Computed values

Q: What does HSE06+BSE give for CaPbF6 (Fm-3m) (at 4 GPa)?
A: The binding energy of the lowest direct exciton is 3.060 eV, the energy of the lowest bright exciton is 3.952 eV and the refractive index at 589 nm with excitons is 1.522.

Task: estimate the G0W0+BSE result for NaZnSO4F (C2/c).
Answer: binding energy of the lowest direct exciton 1.345 eV and refractive index at 589 nm with excitons 1.579

Q: What does HSE06+BSE give for Li2MgHgF6 (R3)?
A: The binding energy of the lowest direct exciton is 1.394 eV, the energy of the lowest bright exciton is 3.691 eV and the refractive index at 589 nm with excitons is 1.640.

Task: estimate the HSE06+BSE result for AlB4N5 (I-4m2) (at 5 GPa).
Answer: binding energy of the lowest direct exciton 0.386 eV and refractive index at 589 nm with excitons 2.148